Crystal, Case, Theory, Remark, Result
Pca2_1 HfO2 (111) slab in vacuum (5 cation layers), "polar axis c, with 1 H2O taken up on each face per 45 Å² cell", r2SCAN+rVV10, not checked against measurements; sensitive to the arrangement of H; the k-mesh can miss a band edge, electron affinity of the P+ face measured from the bulk EC 1.32 eV; electron affinity of the P− face measured from the bulk EC 3.38 eV
a free-standing (110) film of 6 cation layers cut from tetragonal (P42/nmc) ZrO2, "indexed on a 3.6 × 3.6 × 5.2 Å cell, with 1 NH3 taken up on each face per 26 Å² cell", one-shot HSE06 on r2SCAN+rVV10 orbitals and geometries, not checked against measurements; it may have no barrier to the lower form; sensitive to the arrangement of H; only metastable; the k-mesh can miss a band edge, "χ (from bulk CBM, face with higher E_vac) 1.65 eV; EA (bulk band edge, lower-vacuum-level surface) 1.60 eV"
Pca2_1 Hf0.5Zr0.5O2 (111) slab in vacuum (5 cation layers), "polar axis c, Hf and Zr in alternate planes, with 1 NH3 taken up on each face per 45 Å² cell", r2SCAN+rVV10, not checked against measurements; sensitive to the arrangement of H; the k-mesh can miss a band edge, electron affinity of the P+ face measured from the bulk EC 0.75 eV; electron affinity of the P− face measured from the bulk EC 2.29 eV